HSE06 predicts that BeHgZn2S4 [#160] has a calculated band gap of 2.09 eV.
PBEsol predicts that the (110) surface of VPd2Ag [#123] (5.9 Å film) has a calculated band gap of 0.00 eV.
r2SCAN predicts that the (010) surface of InGaAl3As5 [#8] (4.1 Å film) has a calculated band gap of 2.15 eV.
PBEsol gives the (010) surface of laurionite-type SrHOI (6.3 Å film) a calculated band gap of 3.28 eV.
PBEsol predicts that the (010) surface of Y6BiSe5 [#12] (12.3 Å film) has a calculated band gap of 0.00 eV.
r2SCAN+rVV10 gives the (10-10) surface of Ca3Ag3As2Sb [P-62m] (12.5 Å film) a calculated band gap of 0.00 eV.
HSE06 predicts that a sheet of Pt2Se3Te [C2/m] (1 layer) has a calculated band gap of 1.41 eV.
PBEsol predicts that Pt12Si3Ge [P-42m] has a calculated band gap of 0.00 eV.